First-principles data

According to r2SCAN, Sc2PS (R-3m) has a net magnetic moment μ of 0.0 μB/atom.

According to r2SCAN+rVV10, InS (Pbca) has a net magnetic moment μ of 0.0 μB/atom.

At the PBEsol level, SrAl6Si4 (R-3c) shows a net magnetic moment μ of 0.0 μB/atom.

At the r2SCAN level, PdGe2 (Cmce) shows a net magnetic moment μ of 0.0 μB/atom.